Computed values

Compound	Space group	Case	Functional	Remark	Result
TiMn7Ge4	C2/m	-	PBEsol+DMFT	-	largest local d moment surviving at long times in the paramagnet 2.569 Bohr magnetons; maximum equal-time d-shell moment 2.975 Bohr magnetons
CsSbO2	C2/c, No. 15	-	PBEsol	-	formation energy -1.5 eV atom⁻¹
BaCa4Cd	P4/mmm, No. 123	-1.5% biaxial strain in the (001) plane	HSE06	doubtful	strain energy Es 1.017 meV/atom
Si4GeSn3	Pmm2, No. 25	-0.8% biaxial strain in the (010) plane	HSE06	-	atomic volume 25 Å³/atom
AuZn3	Pm-3m	-	PET-OMat-S (machine-learned potential)	-	minimum optical phonon frequency ω_min at the Γ point (imaginary modes negative) 65.05 cm⁻¹
KLu2NbO6	R3, No. 146	-	BLYP	-	formation energy -3.2 eV atom⁻¹
InGaP2	Cmmm, No. 65	-	GFN1-xTB (tight binding)	-	atomic volume 25 Å³/atom
Sr3BPO3	P63/mmc, No. 194	-	DD-r2SCANH	-	calculated Eg^dir 3.978 eV
Na2HgSe2	I4/mmm, No. 139	+0.8% biaxial strain in the (001) plane	PBEsol	-	strain energy Es 0.575 meV/atom; average in-plane normal stress (+ tensile, − compressive) 0.388 GPa
Pb2SnS2Se	P3m1	-	optPBE-vdW	-	direction-averaged hole mass mh (harmonic mean) 0.128 m_0; Voigt–Reuss–Hill shear modulus 24.14 GPa; Hill-averaged Young's modulus 61.04 GPa; second-order elastic constant C11 81.79 GPa; second-order elastic constant C12 25.65 GPa
SrGa5	P6/mmm, No. 191	-	HSE06	doubtful: it includes the strain energy of another functional's geometry	formation energy -0.3 eV atom⁻¹
CaLaSi2	Amm2, No. 38	-	WC	-	average DOS within approximately ±0.2 eV of the Fermi level 0.658 states/eV per atom; Fermi-surface average of vF 2.965 10⁵ m/s
IrNi3	Pm-3m	-	PBEsol+DMFT	-	largest local d moment surviving at long times in the paramagnet 0.177 Bohr magnetons; maximum equal-time d-shell moment 1.065 Bohr magnetons; mass enhancement factor 1.508
boron bromide (BBr3)	P63/m, No. 176	at 3 GPa	HSE06+D3	without LO-TO splitting	highest Γ-point phonon frequency 826 cm⁻¹
Mg6Zn3Cd	Cm, No. 8	-	HSEsol	-	average DOS within approximately ±0.4 eV of the Fermi level 0.274 states/eV per atom
HfMnRuRh	F-43m	-	LDA	-	atomic volume 15 Å³/atom